DFT results

dizirconium silicide [I4/mcm], Si randomly substituted for Zr, Zr-site fraction 9%, overall site fraction 6.2/100; PBEsol; typical dNN(Si–Si): 2.58 Å; typical distance d(Si–Zr) to the closest Zr atom: 2.76 Å; typical dNN(Zr–Zr): 2.93 Å
IrAl [Pm-3m], randomly placed Si atoms on Al sites, 2.8 per 100 lattice sites, or 6% of the Al sites; PBEsol; typical dNN(Si–Si): 4.38 Å; typical distance d(Si–Al) to the closest Al atom: 3.00 Å; typical distance d(Si–Ir) to the closest Ir atom: 2.53 Å; typical dNN(Al–Al): 2.97 Å; typical distance d(Al–Ir) to the closest Ir atom: 2.58 Å; typical dNN(Ir–Ir): 2.98 Å